DFT results

Crystal, Symmetry, System, Method, Volume [Å³/atom]
Sr2Mg2BiSb, P4/nmm, "SL with (m, n) = (2, 2)", PET-OMat-S (machine-learned potential), 30.9